{"compound": "Si2Cl6/Si(111):H, with each top-layer Si bonded to a single H", "system": "associative (non-dissociative) adsorption at 0.87 nm⁻²", "method": "ωB97M-V//r²SCAN+rVV10", "remark": "not checked against measurements", "adsorption energy E_ads (negative = exothermic) [eV]": -0.41}
{"compound": "NH3 adsorbed on Ni/Si-terminated NiSi(111)", "method": "optB88-vdW//rev-vdW-DF2", "remark": "the same calculation in rev-vdW-DF2 missed its lab check", "E_ads (negative if bound) [eV]": -1.13}
{"compound": "W(CO)6 adsorbed on bare TiN(100)", "system": "coverage 0.86 per nm², intact", "method": "r²SCAN+rVV10", "remark": "this method missed its lab check", "adsorption energy E_ads (negative = exothermic) [eV]": -1.70}
{"compound": "N2H4 adsorbed on Mo(110) already carrying 6.2 Br adatoms per square nanometre", "system": "surface cell area 1.12 nm²", "method": "RPBE//rev-vdW-DF2", "remark": "the same calculation in rev-vdW-DF2 missed its lab check on clean surfaces", "E_ads (negative if bound) [eV]": -0.50, "change in adsorbate binding energy from the clean surface (positive = weakened, negative = strengthened) [eV]": 0.41}
{"compound": "Ru(cymene)(chd) adsorbed on Ru(0001) precovered with 0.6 cymene per nm²", "system": "1.59 nm² cell, chd: 1,3-cyclohexadiene, cymene: p-cymene", "method": "RPBE//rev-vdW-DF2", "remark": "the same calculation in rev-vdW-DF2 missed its lab check on clean surfaces", "E_ads (negative if bound) [eV]": 1.58, "change in adsorbate binding energy from the clean surface (positive = weakened, negative = strengthened) [eV]": 0.55}
{"compound": "OH on fluorinated rutile TiO2(110) (5.2 terminal F and 5.2 bridging F per nm²)", "system": "associative (non-dissociative) adsorption at 0.87 nm⁻²", "method": "rev-vdW-DF2//r²SCAN+rVV10", "remark": "not checked against measurements; a self-trapped state could be lower; the gap nearly closes, so it's sensitive to the cell and method; depends on the slab's thickness; the surface is metastable, as it has a lower form; a bond of the surface opens", "adsorption energy E_ads (negative = exothermic) [eV]": -1.74}
{"compound": "3-hexyne adsorbed on α-cristobalite SiO2(101) with 2.4 OSiMe3 and 2.4 OH per nm²", "system": "associative (non-dissociative) adsorption at 0.61 nm⁻²", "method": "r²SCAN+rVV10", "remark": "not checked against measurements; distant slab atoms move, so it may depend on the cell's size; one of several forms of this termination; at best metastable, as a reacted form is lower in r2SCAN+rVV10", "adsorption energy E_ads (negative = exothermic) [eV]": -0.74}
{"compound": "Al(CH3)F2 adsorbate on the Al/Ni-terminated NiAl(110) facet", "method": "RPBE//rev-vdW-DF2", "remark": "the same calculation in rev-vdW-DF2 missed its lab check", "E_ads (negative if bound) [eV]": -0.99, "formation energy relative to Al(s), CH4(g), HF(g) and H2(g) [eV]": -2.87}